Computed values

Within r2SCAN meta-GGA, an Al–La defect pair (Al_Hf–La_Hf) in ordered Hf₀.₅Zr₀.₅O₂ (Pc, #7) (ferroelectric orthorhombic phase with alternating (001) planes of Hf and Zr, q = -2) is found to have a net atomic charge from Bader analysis for one Zr atom 4.9 Å from the center of the defect of 2.66 e.

The etch step (*N)3Si(NH2) + HCl(g) → (*N)2SiCl(NH2) + *NH (HCl breaking the Si-N back bond) on β-Si₃N₄(101̄0) with NH₂ and NH coverages of 4.5 and 4.5 nm⁻² (simulation cell of 1.32 nm²) was studied in r2SCAN+rVV10 (remark: a proton is already shared or passed in the adsorbed state; the saddle covers only a later part of the step), where its ZPE correction to E_a (adsorbed state → TS) equals -0.03 eV.

Within rev-vdW-DF2, the sublimation Ti2(thd)2(OiPr)6(s) → Ti2(thd)2(OiPr)6(g) (molecular crystal, space group P1̄, Z = 1 per primitive cell, hypothetical packing taken from the Hf analogue, ordered model of a disordered crystal) (remark: this method missed its lab check on differences between like compounds; this functional's sublimation energies depend on the pseudopotentials) is found to have a sublimation energy at 0 K without ZPE of 203.4 kJ mol⁻¹, a molar enthalpy of sublimation at T = 298 K of 201.5 kJ mol⁻¹, an E(unrelaxed isolated molecule) − E(crystal per molecule) of 209.9 kJ mol⁻¹ and a molecular relaxation energy (gas-phase minimum minus isolated molecule at its crystal geometry) of -6.5 kJ mol⁻¹.

Within harmonic transition-state theory on rev-vdW-DF2, HCOOH(a) → HCOO(a) + H(a) on the Ir(111) surface with a preadsorbed chlorine density of 7.8 atoms/nm² (in-plane cell area 1.03 nm²) (remark: this method missed its lab check on clean surfaces' barriers; the search may have missed a lower arrangement of the layer) is found to have a log10(k_f/s⁻¹) at 200 °C of 1.7, a log10(k_f/s⁻¹) at 300 °C of 3.2, a log10(k_f/s⁻¹) at 400 °C of 4.4, a 300 °C reverse rate constant per site at unit coverages, log10(k/s⁻¹) of 6.6 and a log10(reaction probability per collision from the gas) at 300 °C, site blocking by the layer ignored of -10.0.

The band of the umbrella of CH3 bonded to N (one mode per cell) at the reacting site after the step SiMe3(NMe2) → SiMe3* + NMe2* on clean (111) surface of gold (in-plane cell area of 1.2 nm²) was studied in rev-vdW-DF2 (remark: such values missed their lab check in r2SCAN+rVV10; the real surface's full reconstruction is left out; the product may have lower forms), where its ν̃_harm equals 1367 cm-1.

Within r2SCAN meta-GGA, amorphous indium tin zinc oxide (In:Sn:Zn = 3:1:2 in atomic ratio) with interstitial hydrogen (E_F at CBM, ½H₂ as reference state, 145-atom structure no. 2) (remark: a learned potential made the glass; the activation energy is too high, to judge by measurements on In-Ga-Zn oxides) is found to have a formation plus migration energy for long-range diffusion, from the lowest-energy site, charge state +1 of -0.44 eV.

An O atom (of a hydroxyl; neighbours In at 2.18 Å (which has 5 O), In at 2.18 Å (6 O), In at 2.39 Å (6 O); H at 0.976 Å; 0.98 Å from the defect) at interstitial H (charge +1; as a hydroxyl; nearest metals In at 2.5 Å, In at 2.6 Å, In at 2.7 Å, Ga at 2.8 Å and Ga at 2.8 Å) in non-crystalline In-Ga oxide of metal composition In:Ga = 1:1 was studied in LAK on r2SCAN geometries (remark: such values missed their lab check; a learned potential made the glass; includes a lasting rearrangement of the glass), where its nuclear quadrupole coupling constant C_Q of ¹⁷O equals -5.61 MHz and its EFG asymmetry parameter η equals 0.49.

An O atom (bonded to 3 Ga; to 4 Ga without the defect; 2.73 Å from the defect) at an O vacancy (charge 0; the missing O was bonded to 3 Ga; nearest metals Ga at 1.6 Å, Ga at 1.7 Å, Ga at 1.8 Å, Ga at 3.2 Å and Ga at 3.4 Å) in Ga₂O₃ (amorphous) was studied in r2SCAN meta-GGA (remark: such values missed their lab check; a learned potential made the glass), where its nuclear quadrupole coupling constant C_Q of ¹⁷O equals 4.22 MHz and its EFG asymmetry parameter η equals 0.86.

H₃PO₄-assisted hydrolysis of the Si–N bond in the SiCN cluster model SiF₃-N(CH₃)SiH₃ in aqueous solution (3 added explicit waters, c(etchant) = 1 mol/L, along the associative path) was studied in LC-ωPBE-D3(BJ)/SMD//B3LYP-D4 (remark: this method missed its lab check; the change with temperature is unreliable; ωB97M-V's Si-N barriers are far below those from measured etch rates), where its log10 of the reaction rate per bond in 1/s from the Eyring equation at 80 °C with 1 M etchant equals 4.9 and its log10 of the reaction rate per bond in 1/s from the Eyring equation at 160 °C with 1 M etchant equals 5.8.

Within PBEsol on r2SCAN geometries, a single interstitial In atom in a-In₂O₃ (Fermi energy at midgap) (remark: not checked against measurements; a learned potential made the glass) is found to have an equilibrium charge state of 3 e.

AlN, layered hexagonal, buckling suppressed by constraint, cation-site dopants Ca (16.7%) and Zr (16.7%) (epitaxially strained to the (0001) plane of the wurtzite phase at -1% biaxial strain, single Al₃₂Ca₈Zr₈N₄₈ SQS) was studied in r2SCAN meta-GGA (remark: not checked against measurements), where its unit-cell edge length a equals 3.277 Å and its lattice parameter c equals 4.799 Å.

an isolated P adatom on Fe(100) was studied in RPBE, where its d(ad–Fe), shortest, most stable site equals 2.32 Å, its elevation above the unadsorbed surface's outermost atom at the energetically lowest site equals 1.04 Å, its Bader charge at the most stable site equals -0.81 e and its size of the adatom's Hirshfeld spin moment at its lowest-energy binding site equals 0.03 Bohr magnetons.

Within r2SCAN+rVV10 on rescaled r2SCAN geometries, F bound to the N vacancy in tetragonal tantalum nitride Ta₄N₃ (I4/mmm, #139) (lowest-energy N site, F coordinated by 5 Ta and 4 N, vacancy formation energy included, F from HF releasing H₂, N referenced to the pure element) (remark: not checked against measurements) is found to have a heat of solution without zero-point correction of 3.72 eV and a solution energy including r2SCAN zero-point energy of 3.67 eV.

Within r2SCAN meta-GGA, W substituting for Al at the coincidence interface of Al-terminated θ-CuAl2(001) with O-terminated α-quartz SiO2(0001) (one solute atom per 1.08 nm², matched at 3:5 surface cells, rotated by 15°, SiO2 strained by 3.5% and -0.4%) (remark: this method missed its lab check; an idealized interface, with no sites tried inside the SiO2; the partner has distorted; the conductor would break within itself first; the fracture surfaces are metastable; the bare oxygen-rich face may have a lower form) is found to have a Rice-Wang change in work of separation per solute atom, solute on the CuAl₂ fracture surface (negative if embrittling) of 0.10 eV and a ΔW_sep (solute on the CuAl₂ fracture surface) of 0.01 J m⁻².

Within optB88-vdW//rev-vdW-DF2, SiCl₄* → SiCl₃* + Cl* on CsCl-type RuSi(110), Ru/Si termination, 6.2 CO per nm² precoverage (in-plane cell area 0.97 nm²) (remark: the same calculation in rev-vdW-DF2 missed its lab check on clean surfaces' barriers; DFT didn't follow the whole path; the clean surface's value is doubtful) is found to have an E_TS(covered) − E_TS(clean), both relative to the gas phase of 0.37 eV.

a Ge dangling bond bonded to two Si atoms and one Ge atom near the interface between SiO₂ and fully relaxed Si₀.₇₅Ge₀.₂₅(001) (0.9 Å into the Si0.75Ge0.25 from interface 1, total charge 0, reaction: Ge-H → bare Ge + H in a nearby bond) was studied in r2SCAN + transition-state theory with a kT/h prefactor (remark: one path at one site in one model; the same calculation in HSE06 missed its lab check), where its decadic logarithm of the forward rate constant in 1/s, corrected for zero-point energy, at 125 °C equals -13.7 and its decadic logarithm of the forward rate constant in 1/s, corrected for zero-point energy, at 400 °C equals -2.6.

Within ωB97X-D3(BJ), the pre-reactive complex of the gas-phase protonolysis reaction WO₂Cl₂ + HN(CH₃)₂ -> WO₂(N(CH₃)₂)Cl + HCl (singlet state) is found to have a W–Cl distance (bond broken in the reaction) of 2.36 Å, a W-Cl Mayer bond order (bond broken by the reaction) of 0.90, a H–N distance (bond broken in the reaction) of 1.02 Å, a H-N Mayer bond order (bond broken by the reaction) of 0.94, a W-N bond distance (bond that forms during the reaction) of 2.27 Å and a W-N Mayer bond order (bond formed by the reaction) of 0.47.

The band of the bend of OH bonded to two Hf (the highest in wavenumber of 5 such; one mode per cell) at the reacting site after the step O-H* + TiCl4 → O-TiCl3* + HCl on hydroxylated m-HfO₂(1̄11) (2.3 terminal OH and 2.3 μ-OH per nm²) (in-plane cell area of 1.3 nm²) was studied in rev-vdW-DF2 (remark: such values missed their lab check in r2SCAN+rVV10; the product may have lower forms), where its ν̃_harm equals 1078 cm-1.

a Ga dangling bond (backed by three N) with added O near the interface of SiO2 on the polar faces of Al0.25Ga0.75N (0.6 Å into the Al0.25Ga0.75N from interface 1, the metal face, (0001), of Al0.25Ga0.75N against SiO2) was studied in r2SCAN meta-GGA (remark: one site in one model; the site was built around H, so may be tight; a lower structure may be missing; the passivant doesn't stay bonded at the defect; the defect moves or rebonds away from this site; not checked against measurements), where its energy gain on capture of a free O atom (positive if bound) without change of the charge state +1 equals 2.76 eV and its binding energy (BE) relative to gas-phase atomic O (E_F − E_VBM = 0 in Al₀.₂₅Ga₀.₇₅N, positive means bound) equals 2.76 eV.

An ordered monolayer of the carboxylic acid C7HF5O2 (R-COOH → RCOO* + H*, R = pentafluorophenyl, H* on a surface anion) on clean (1̄11) surface of monoclinic ZrO₂ was studied in BEEF-vdW on rev-vdW-DF2 geometries (remark: this kind of calculation missed its lab check), where its surface coverage giving the lowest energy per molecule, out of 2.25 and 3.38 equals 2.25 molecules/nm².

Within HSE06 on r2SCAN geometries, an O atom (bonded to 3 Ga; 3.26 Å from the defect) at an O vacancy (charge 0; the missing O was bonded to 2 In, 1 Ga and 1 Zn; nearest metals Zn at 1.4 Å, In at 1.8 Å, In at 2.3 Å, Ga at 2.7 Å and Ga at 3.8 Å) in amorphous In-Ga-Zn oxide (In:Ga:Zn = 2:3:1) (remark: such values missed their lab check; a learned potential made the glass) is found to have a nuclear quadrupole coupling constant C_Q of ¹⁷O of 5.81 MHz.

A Si–F defect pair (Si_C–Fᵢ) in 4H-SiC (k-type C site, M = 1 μB (q = +2), M = 0 μB (q = +1), metastable structure at q = +1) was studied in r2SCAN + one-dimensional multiphonon theory with HSE06 coupling (remark: one charge is never the lowest (negative U); the carrier changes its orbital on the way; one charge would lose its carrier to a band; from an extrapolated curve; other routes probably dominate; such values missed their lab check badly, and real capture can be far faster), where its direct nonradiative multiphonon electron capture cross section at T = 300 K, initial charge state +2 equals 7.2e-22 cm².

Within DFT (PBEsol), zinc blende AlN co-doped with 8.33% In and 8.33% Y on the cation sites (zero pressure, one Al₄₀In₄Y₄N₄₈ SQS) (remark: not checked against measurements) is found to have a unit-cell edge length a of 4.494 Å.

interstitial H in amorphous In-Zn oxide (In:Zn = 1:2) (156-atom sample no. 5, Fermi level at the conduction band minimum, against ½H2) was studied in HISS (remark: a learned potential made the glass; not checked against measurements), where its minimum formation energy among the sites for charge +1 equals -1.14 eV.

3C-SiC (F-43m) with Mg on 6.25% of the C sites (3.0×10²¹ cm⁻³) (periodic array of neutral dopants, at the undoped r2SCAN lattice, site symmetry 3m, no spin-orbit coupling) was studied in TASK on r2SCAN geometries (remark: not checked against measurements; another form is close in energy, and other methods may prefer it), where its calculated doped-supercell band gap (filled to empty bands, sampled k-points) equals 0.378 eV.

a V_As–F complex near the pseudomorphic In₀.₅Ga₀.₅As/InP(001) interface (d_int = 0.8 Å (in In₀.₅Ga₀.₅As, from interface #1)) was studied in HSE06 hybrid DFT (remark: one site in one model; its depth differs with its charge; not checked against measurements), where its F trapping energy relative to the F interstitial 8.2 Å into In₀.₅Ga₀.₅As (positive = bound), E_F at the gap center of In₀.₅Ga₀.₅As equals 1.99 eV and its binding energy (positive if bound) relative to interstitial F 8.2 Å into the In₀.₅Ga₀.₅As, Fermi level at the CBM of In₀.₅Ga₀.₅As equals 1.99 eV.

Within RPBE, diffusion of the Ge_Zr-v_Zr complex in B1 ZrN (path: the lowest for long-range travel) (remark: a rival form or path lies close; not checked against measurements) is found to have an activation volume for migration (positive when the barrier increases with pressure) of 7.6 Å^3, a rate of change of the diffusion barrier with equibiaxial tensile strain in the (001) plane, lowest value over orientations of -209 meV/%, a highest slope of migration energy vs. tensile biaxial strain in the (001) plane among hop orientations of -160 meV/%, a (∂E_m/∂ε)_min over orientations, uniaxial stress along [100], tension positive of -86 meV/% and a maximum strain derivative of the migration barrier over orientations, uniaxial stress along [100] (tensile strain positive) of -46 meV/%.

polar orthorhombic (Pca21) ZrO2 with Zn on 3.12% of the cation sites and Mo on 3.12% of the cation sites (stress-free, one quasi-random Zr30ZnMoO64 cell, uniform polarization reversal with oxygen crossing the cation planes, through Pbcm) was studied in r2SCAN meta-GGA (remark: not checked against measurements), where its activation barrier for ferroelectric switching equals 136.5 meV per formula unit, its energy of the switched state relative to the initial state, with the dopant sites unchanged equals -1.4 meV per formula unit and its spontaneous polarisation along c, taken as half the switched charge equals 71.1 μC/cm².

interstitial Cu at the Σ3 (111)[1-10] symmetric tilt grain boundary in rock-salt TiN (one segregated atom for every 0.70 nm² of boundary) was studied in RPBE (remark: not checked against measurements), where its segregation energy at the most stable site, relative to an interstitial site in bulk TiN (negative = favourable) equals -0.12 eV.

Within LAK on r2SCAN geometries, an O atom (bonded to 4 Zn; 3.90 Å from the defect) at an O vacancy (charge +2; the missing O was bonded to 1 In and 3 Zn; nearest metals Zn at 2.1 Å, Zn at 2.1 Å, In at 2.5 Å, Zn at 2.8 Å and In at 3.3 Å) in non-crystalline In-Zn oxide of metal composition In:Zn = 1:3 (remark: such values missed their lab check; a learned potential made the glass) is found to have a nuclear quadrupole coupling constant C_Q of ¹⁷O of -2.18 MHz.

Within DD-r2SCAN, Al-site Pt (Pt_Al) in aluminum nitride AlN (total magnetic moment 2 μB for q = +1 and 3 μB for q = 0) (remark: from an extrapolated curve; such barriers missed their lab check, and real ones can be far lower) is found to have a classical h⁺ capture barrier (CCD curve crossing, q_initial = 0) of 0.66 eV.

Within RPBE on r2SCAN geometries, Ti-site Ga at the energy barrier top for 1/3[1̄21̄0] shear on (101̄0) in hexagonal Ti (P6₃/mmc, #194) (remark: not checked against measurements) is found to have a segregation energy at the site closest to the fault plane (negative = bound) of 0.278 eV and an E_seg at the most stable site near the fault, negative for binding of -0.164 eV.